Computed values

With r2SCAN+rVV10, we obtain for Y₃CuAs₂O₂ in C2/m, #12 a cell volume per atom of 18 Å³/atom.